Computed values

| formula | symmetry | system | theory | result | measured |
|---|---|---|---|---|---|
| C5 Si4 Ti1 | Cm | - | LDA | a 5.367 Å; lattice constant b 3.099 Å; cell parameter along the c axis 12.96 Å; ρ 3.426 g cm⁻³; mean nearest-neighbour (NN) spacing 1.890 Å; mean nearest-neighbour (NN) distance of titanium for a coordination number of 4 1.986 Å | - |
| H6 Li1 Sr1 Ti1 | F-43m | Sn dopant on a Ti site, 1 in 4 | PBEsol | a 7.567 Å; average nearest-neighbor distance at the 6-coordinate dopant site 1.857 Å; per-atom volume change ΔV/V0 0.016 % | - |
| Bi2 Li3 Na3 | P-6m2 | - | PBE | a 5.184 Å; cell parameter along the c axis 9.234 Å | - |
| Hf2 S2 Se1 Te1 | Pm | Ta dopant on a Hf site (next to 5 S and 1 Se), 1 in 8 | PBE+D3(BJ) | a 6.206 Å; lattice constant b 3.542 Å; cell parameter along the c axis 12.93 Å; average nearest-neighbor distance at the 6-coordinate dopant site 2.520 Å; per-atom volume change ΔV/V0 -1.838 % | - |
| hexagonal Y2O3 | P-3m1 | - | PBE | a 3.670 Å; cell parameter along the c axis 5.901 Å; ρ 5.449 g cm⁻³; mean nearest-neighbour (NN) spacing 2.280 Å; minimum distance between any two atoms 2.205 Å | Y2O3 (cubic, Ia-3): density 5.03 g/cm³ (theoretical density) |
| Al1 As3 In2 | I-4m2 | - | r2SCAN | a 4.213 Å; cell parameter along the c axis 17.89 Å; ρ 5.036 g cm⁻³; mean nearest-neighbour (NN) spacing 2.556 Å; minimum distance between any two atoms 2.489 Å | - |
| CuAu-ordered Ga2PAs | P-4m2 | - | PBEsol | a 3.922 Å; cell parameter along the c axis 5.548 Å | - |
| Ag1 Cl2 Cu1 | P3m1 | - | PBE | a 3.946 Å; cell parameter along the c axis 6.922 Å; ρ 4.312 g cm⁻³; mean nearest-neighbour (NN) spacing 2.398 Å; minimum distance between any two atoms 2.320 Å | - |